Simulation summary

Formula & Symmetry & expt. & Method & Calculated band gap [eV] \\
\hline
AlN & Fm-3m & AlN (phase not stated): band gap 6.28 eV (5 K, direct, optical absorption) & LDA & 4.44 \\